[r2SCAN] palladium silicide (space group No. 189), silicon-site osmium, energetically preferred site among the inequivalent ones: Bader charge on Os = -0.23 e, μ(Os) = 0.91 μ_B, relaxation volume = 11.2 Å3, shortest osmium-silicon distance = 2.50 Å, shortest osmium-palladium distance = 2.53 Å
[r2SCAN] hafnium nitride (space group No. 225), vacancy-mediated osmium diffusion, on the Hf sublattice, in a pair with one Hf vacancy: Bader charge on Os at the saddle point = -0.31 e, μ(Os) at the transition state = 0 μ_B, relaxation volume at the saddle point = 6.9 Å3, shortest Os–N separation in the transition-state geometry = 1.98 Å, shortest Os–Hf separation in the transition-state geometry = 2.57 Å